Calculated properties

V at the coincidence interface of Ru(0001) with β-Si3N4(0001), one solute atom per 1.58 nm², matched at 25:3 surface cells, rotated by 30°, Si3N4 strained by 2.6% and 2.6% by DFT-r2SCAN (remark: not checked against measurements; an idealized interface, with no sites tried inside the Si3N4; the fracture surfaces are metastable; includes a transfer of charge that parted faces wouldn't have) → free-surface segregation energy from a substitutional site in bulk Ru (negative if bound) (solute on the Si3N4 fracture surface) -0.35 eV